Computed values

At the HSE06 level, Zr2GaN (space group P63/mmc) shows a calculated bandgap energy of 0.0 eV.

At the r2SCAN level, Zn₄In₈Se₁₅S (space group P3m1) shows a calculated bandgap energy of 0.4 eV.

At the G0W0 with spin-orbit coupling level, Zn₂BeTe₃ (space group Cmc2₁) shows a calculated bandgap energy of 2.8 eV.

According to HSE06, CuMg₄O₅ (space group Pnnm) has a calculated bandgap energy of 3.6 eV.